Computed values

Crystal & System & Theory & Remark & Quadrupolar coupling C_Q(²H) [MHz] & η (EFG) \\
\hline
amorphous InGaZnO_x (In/Ga/Zn molar ratio 2/3/1) & H atom (of a hydroxyl; nearest O at 0.972 and 2.17 Å; its O has Ga at 1.89 Å (which has 4 O), Ga at 1.92 Å (5 O)) at interstitial H (charge -1; as a hydroxyl; nearest metals Ga at 2.6 Å, Ga at 2.6 Å, Ga at 2.8 Å, Ga at 3.4 Å and Zn at 3.4 Å) & r²SCAN & such values missed their lab check, which had only other elements; a learned potential made the glass; it may ionize in a larger cell; metals trap two of the electrons, and in HSE06 such forms are almost never as stable as charge +1 & 0.274 & 0.07 \\